Simulation summary

Task: estimate the r²SCAN+rVV10 result for F-43m AgI(110) on Fm-3m Na2Se(110).
Answer: work of separation 0.641 J/m^2, shortest distance across the interface 2.58 Å and potential step due to the interface dipole 1.41 eV